DFT results

Ta3Zr2NbN3 in Cm by GGA-PBE (remark: doubtful: it includes the strain energy of another functional's geometry) → energy of mixing from TaNbN and TaZrN in the P31m structure -12.43 meV/atom